Sb2Te3(0001)/trigonal La2O3(01-11) junction by r²SCAN+rVV10 => work of separation 0.370 J m-2, shortest nearest-neighbour distance across the interface 3.12 Å, interfacial dipole 0.254 eV
Ba3O8Sb2 (No. 166) by DFT-r2SCAN => magnetic moment 0.00 μ_B/atom
ML arsenene/Re(0001) by r²SCAN+rVV10 with HSE06 band edges (remark: this method failed a lab check: a barrier's change between two contacts, against spectra) => n-type Schottky barrier height 0.697 eV, p-type Schottky barrier height 1.41 eV
Mn4Fe3Al (R-3m) by DFT-r2SCAN (remark: the crystal is unstable) => energy released on reaction with solid magnesium 0.44 eV per Mg atom
V3B2(100)/CuBSe2(110) junction by r²SCAN+rVV10 => shortest nearest-neighbour distance across the interface 1.68 Å, interfacial dipole -1.26 eV
P-3m1 Sc2C(01-11) on R3m Ga3PO7(11-20) by r²SCAN+rVV10 => shortest nearest-neighbour distance across the interface 1.90 Å
LaAsTe(001)/RbErS2(10-11) junction, coincidence cell 3 by r²SCAN+rVV10 => work of separation 0.716 J m-2, shortest nearest-neighbour distance across the interface 2.82 Å, interfacial dipole 0.544 eV
Nb2Se3(10-1)/CaF2(111) junction by r²SCAN+rVV10 => shortest nearest-neighbour distance across the interface 2.23 Å, interfacial dipole 0.824 eV